GaN (gallium nitride), F interstitial adjacent to a F interstitial (F$_\text{i}$–F$_\text{i}$), charge -1, spin 1/2, about Cs symmetry, nucleus: Ga with 4 N at 1.90 to 1.97 Å, 1.9 Å from the atom with the most spin, mean of 2 alike | PBEsol on HSE06 geometries (remark: the isotropic part lacks core polarization) | isotropic hf interaction constant a of ⁶⁹Ga -78.9 MHz | anisotropic part (A∥ − a$_{iso}$)/2 of the ⁶⁹Ga hyperfine interaction -1.45 MHz